Computed values

Within DFT (r2SCAN), cubic Ba₁₂SrAg₆ (#204) is found to have a nearest-neighbour Ag–Ag distance of 2.84 Å, a d_NN(Ba–Ag) of 3.35 Å and a d_NN(Ba–Sr) of 4.46 Å.
Fe6NiGaN2 (Fm-3m) was studied in DFT (r2SCAN), where its volume equals 10.8 Å³/atom.
K3Tl2US6 (P-1) was studied in r²SCAN+rVV10, where its average electron effective mass equals 5.60 m0.
Within DFT (r2SCAN), Rb2Au3Sn2 (P21/c) is found to have a Fermi-level density of states g(E_F) in the presence of SOC of 0.30 per eV per atom.
tetragonal Sr₂NiScPO₃ (#129) was studied in DFT (r2SCAN), where its plasma energy equals 2.93 eV, its rms electron group velocity at E_F equals 5.40 ×10⁵ m/s, its ρ·λ equals 31.3 ×10⁻¹⁶ Ω m², its minimum plasma energy ħω_p equals 0.04 eV, its maximum plasma energy ħω_p equals 3.59 eV and its ρλ along the most favorable axis equals 20.9 ×10⁻¹⁶ Ω m².
Sr2Ag4Ga3Ge (P-4m2) was studied in DFT (r2SCAN), where its average Bader charge of Sr equals 1.42 e, its average Bader charge of Ag equals -0.59 e, its average Bader charge of Ga equals -0.04 e and its average Bader charge of Ge equals -0.36 e.
tetragonal Sc₅Zn₄Ga (#123) was studied in DFT (r2SCAN), where its worst-axis ρ_0λ equals 20.4 ×10⁻¹⁶ Ω m².
Within DFT (r2SCAN), tetragonal Mg₃Au₂Ga (#123) is found to have a modulus of rigidity of 24.6 GPa, a Young's modulus E of 66.5 GPa, a ν of 0.35, a theoretical density of 8.31 g cm⁻³, a K of 73.7 GPa and a universal anisotropy factor A_U of 4.9.
tetragonal Ti₉S₂ (#141) was studied in DFT (r2SCAN), where its net spin moment equals 0.05 μB/atom.
Within DFT (r2SCAN), SrCu6Si4 (P-6m2) is found to have an average Bader volume per Sr atom of 16.7 Å^3, an average Bader volume per Cu atom of 13.1 Å^3 and an average Bader volume per Si atom of 15.6 Å^3.
tetragonal Fr₂CuF₆ (#139) was studied in DFT (r2SCAN), where its μ_0M_s equals 0.061 T.
(NH4)2FeCl5·H2O (Pnma) was studied in r²SCAN+U+rVV10 shifted to the HSE06 gap, where its long-wavelength refractive index equals 1.79, its optical permittivity ε_opt equals 3.20, its real refractive index (589 nm) equals 1.85, its optical birefringence (λ → ∞) equals 0.019, its optical birefringence at 589 nm equals 0.019 and its reciprocal dispersive power equals 14. Experiment gives it a refractive index of 1.78 (orthorhombic, at 589 nm, anisotropic crystal).